Simulation summary

At the r²SCAN level, NaReN$_{2}$ (P6$_{3}$/mmc, No. 194) shows a volume per atom of 10.6 Å^3/atom.
At the r²SCAN level, TiNb$_{3}$Ni$_{12}$ (Pmm2, No. 25) shows a calculated density of 8.99 g/cm^3, an energy relative to competing phases of 15 meV atom⁻¹, an E$_{coh}$ per atom of 5.30 eV/atom and a DOS at the Fermi level of 0.68 per eV per atom.
At the r²SCAN+rVV10 level, Ba$_{2}$P (P$\bar{3}$m1, No. 164) shows a net magnetic moment μ of 0.00 Bohr magnetons per atom.
At the r²SCAN level, Sn$_{3}$Sb$_{2}$Se$_{6}$ (Pnma, No. 62) shows a formation enthalpy of -0.36 eV/atom.
According to r²SCAN, BaRh$_{4}$Al$_{2}$As$_{2}$ (I4/mmm, No. 139) has an energy relative to competing phases of 48 meV atom⁻¹.
At the r²SCAN level, CoAl3O6 (P2) shows a formation enthalpy of -2.79 eV/atom.
According to r²SCAN, Cu2ZnSiO4 (C2/c) has a formation enthalpy of -1.65 eV/atom.
According to r²SCAN, CaB4O7 (Pmn21) has a net magnetic moment μ of 0.00 Bohr magnetons per atom.
According to r²SCAN+rVV10, Zr2TlPbP (P3m1) has a formation enthalpy of -0.64 eV/atom.
At the r²SCAN level, PdIn2 (Fm-3m) shows a volume per atom of 21.8 Å^3/atom.
According to r²SCAN, bismuth triborate (P3c1, No. 158) has a calculated density of 3.31 g/cm^3 and an E$_{coh}$ per atom of 5.97 eV/atom. In experiments on BiB3O6 (C2), the density is 5.01 g/cm³.
At the the study of adsorption in HSE06 (starting from r²SCAN's structures) level, the silver sulfide bromide(1 0 0) surface (Fmm2, No. 42) shows an adsorption energy E$_{ads}$ of CO calculated with the HSE06 hybrid functional of -0.19 eV.